[scalar-relativistic r2SCAN] isolated neutral B–Mn atom pair, lowest electronic state found, spin-unrestricted: expectation value of the total spin-squared operator S² at r = 0.35 Å = 0.00, expectation value of the total spin-squared operator S² at r = 0.4 Å = 0.00, expectation value of the total spin-squared operator S² at r = 0.45 Å = 0.00, expectation value of the total spin-squared operator S² at r = 0.5 Å = 0.00, expectation value of the total spin-squared operator S² at r = 0.6 Å = 2.00, expectation value of the total spin-squared operator S² at r = 0.7 Å = 2.00
[scalar-relativistic r2SCAN] free pair of neutral tantalum atoms, lowest electronic state found, spin-unrestricted: expectation value of the total spin-squared operator S² at r = 0.9 Å = 0.00, expectation value of the total spin-squared operator S² at r = 1 Å = 0.00, expectation value of the total spin-squared operator S² at r = 1.1 Å = 0.00, expectation value of the total spin-squared operator S² at r = 1.2 Å = 0.00, expectation value of the total spin-squared operator S² at r = 1.3 Å = 0.00, expectation value of the total spin-squared operator S² at r = 1.4 Å = 0.00